When AgInSe2O8 (C2/m, #12) is calculated with r2SCAN, the energy of formation is -0.88 eV/atom.
We ran HSE06 on Ti2V2C3 (I4/mmm) (remark: doubtful: it includes the strain energy of another functional's geometry) and found that its energy of formation is -0.73 eV/atom.
When ScHBrI (R3m) is calculated with r²SCAN+D3(BJ), the energy of formation is -1.49 eV/atom.
When SnCO2Cl (C2/m, #12) is calculated with PBEsol, the energy of formation is -1.18 eV/atom.
When ZrMoS4 (Pm, #6) is calculated with r2SCAN (remark: doubtful: it includes the strain energy of another functional's geometry), the energy of formation is -1.17 eV/atom.
We ran LDA on LaPd4Al3 (R-3m, #166) and found that its energy of formation is -0.89 eV/atom.
We ran PBEsol on SrAl2C2 (P-3m1, #164) and found that its energy of formation is -0.13 eV/atom.
When CaPdGe (P63/mmc, #194) is calculated with PBEsol, the energy of formation is -0.73 eV/atom.